At the SCAN level, Al₂InP₂Sb (space group Imm2) (in the unit cell of InAl₂P₂As) shows a theoretical minimum direct band gap of 0.318 eV.